Calculated properties

## Si3N4 on the polar planes of Al0.25Ga0.75N, N atom (bonded to 1 Si at 1.87 Å, 1 Al at 1.90 Å and 2 Ga at 1.96 to 1.98 Å; 0.0 Å from the defect's centre; 0.7 Å into the Al0.25Ga0.75N from the interface at the N face (000-1) of Al0.25Ga0.75N) at an N dangling bond (backed by two Ga and one Al) (charge -1; 0.7 Å into the Al0.25Ga0.75N from the interface at the N face (000-1) of Al0.25Ga0.75N) in a stack
hybrid DFT (HSE06) results
remark: one small model of the interface; the defect has rebonded away from its first site
ground-state IAO charge of N: -0.94 e

## Si3N4 on (001) silicon, N atom (bonded to 3 Si at 1.72 to 1.77 Å; 4.2 Å from the defect's centre; 0.3 Å into the amorphous Si3N4 from the interface) at a Si vacancy (charge 0; 3.8 Å into the Si from the interface) in a stack
hybrid DFT (HSE06) results
remark: one small model of the interface; atoms move off their sites
ground-state IAO charge of N: -1.09 e

## SiO2 on Si3N4, N atom (bonded to 1 B at 1.49 Å and 2 Si at 1.77 Å; bonded to the added B; 5.2 Å into the amorphous Si3N4 from the interface) at a Si dangling bond (backed by three N) with B in place of the Si (charge -2; 6.6 Å into the amorphous Si3N4 from the interface) in a stack
hybrid DFT (HSE06) results
remark: one small model of the interface; its carriers may lie in a trap of the stack's own
ground-state IAO charge of N: -0.92 e